Computed values

[DFT-r2SCAN] ReMn5Pt2 (P4/mmm, no. 123), neutral Pt vacancy defect (next to 12 Mn), pure-element reservoirs, 32-atom supercell (remark: doubtful: it includes the strain energy of another functional's geometry): formation energy = 3.1 eV